DFT results

Pd₂TiGe (space group I4/mmm, #139) / r²SCAN / plasma energy ħω_p 1.94 eV / Fermi velocity vF (rms) 2.90 ×10⁵ m/s / resistivity–mean free path product (ρλ) 40.3 ×10⁻¹⁶ Ω m² / ωp,min 1.93 eV / ωp,max 1.95 eV / ρλ product along the best axis 39.5 ×10⁻¹⁶ Ω m²
Sr₂CuGe (space group P2₁/m, #11) / r²SCAN / EFG tensor eigenvalue Vzz for Cu -7.95 ×10²¹ V/m² / ηQ(Cu) 0.89 / modulus of the copper nuclear quadrupole coupling e²Qq/h 42.3 MHz / highest-frequency Cu NQR line 23.8 MHz / EFG tensor eigenvalue Vzz for Ge 4.84 ×10²¹ V/m² / ηQ(Ge) 0.03
Co₂Sc₂O₇ (space group I4₁/a, #88) / r²SCAN+U / distance between the nearest cobalt and oxygen atoms 1.84 Å / distance between the nearest scandium and oxygen atoms 2.05 Å
MnPtRhO6 (space group P-31c) / r²SCAN / EFG tensor eigenvalue Vzz for Mn 0.24 ×10²¹ V/m² / ηQ(Mn) 0.00 / modulus of the manganese nuclear quadrupole coupling e²Qq/h 1.94 MHz / highest-frequency Mn NQR line 0.582 MHz / EFG tensor eigenvalue Vzz for Rh 6.14 ×10²¹ V/m² / ηQ(Rh) 0.00
Mo₂Rh₂Pt (space group C2/c, #15) / r²SCAN / EFG tensor eigenvalue Vzz for Mo -2.22 ×10²¹ V/m² / ηQ(Mo) 0.91 / modulus of the molybdenum nuclear quadrupole coupling e²Qq/h 1.18 MHz / highest-frequency Mo NQR line 0.317 MHz / EFG tensor eigenvalue Vzz for Rh -2.07 ×10²¹ V/m² / ηQ(Rh) 0.74
GdRhPt (space group Imma) / r²SCAN / real dielectric function ε1(633 nm) -3.8 / absorptive part ε2 of the complex permittivity for 633 nm light 29
spinel CoCr₂O₄ (space group Fd3̄m, #227) / r²SCAN+U / ηQ(O) 0.00 / modulus of the oxygen nuclear quadrupole coupling e²Qq/h 0.913 MHz / highest-frequency O NQR line 0.274 MHz
BaBeH₄ (space group P4₂/nmc, #137) / r²SCAN / mean Bader charge on barium atoms 1.54 e / mean Bader charge on beryllium atoms 1.61 e / mean Bader charge on hydrogen atoms -0.79 e